DFT-PBEsol predicts that Ga4PS4Sb3 (space group #8) has a theoretical density of 4.735 g/cc, an average nearest-neighbor distance of 2.378 Å, a cell length a of 9.602 Å, a cell length b of 7.591 Å, a unit-cell edge length c of 8.324 Å and a lattice angle β of the conventional cell of 111.8 °.